First-principles data

## BaBi₂Hf [R3̄m], +1% isotropic strain within the (0001) plane
LDA (VWN) results
calculated E_gap: 0.0 eV

## AgKNbO₄Rb [I4̄]
r2SCAN results
mean atomic volume: 20 Å3/atom

## YInOSe2 [P4/nmm]
HSE06 results
calculated E_gap: 1.7 eV

## Ga₃Sb₃Se₂Te₄ [P1̄]
MACE-MPA-0 (machine-learned potential) results
mean atomic volume: 29 Å3/atom

## RbTaF6 [Fm-3m], +2% uniaxial strain along [001]
PET-OMat-S (machine-learned potential) results
mean atomic volume: 27 Å3/atom

## Cu4In3GaO8 [P-3m1]
PBE0-1/3 results
calculated E_gap: 3.2 eV

## Ti2CuAl3 [P2/m]
SevenNet-l3i5 (machine-learned potential) results
highest phonon frequency at q = 0 for the cell used in the calculation: 374.5 cm-1

## 2H-SiC [P63mc], +0.8% biaxial strain in the (11-20) plane
r2SCAN results
static relative permittivity: 10
observed: unstrained SiC (phase not stated): static permittivity = 10.03

## chalcopyrite GaAlAs2 [I-42d]
GFN1-xTB (tight binding) results
ΔE relative to P4̄m2: -1.88 meV per atom

## Al₃AsPSb [Cm]
WC results
remark: doubtful: it includes the strain energy of another functional's geometry
formation enthalpy: -0.4 eV atom⁻¹

## AuPtRuV [Pmmm]
r2SCAN+D3(BJ)-ATM results
remark: doubtful
mean atomic volume: 15 Å3/atom

## GaInMg₆Sr [P4mm]
BLYP results
calculated E_gap: 0.0 eV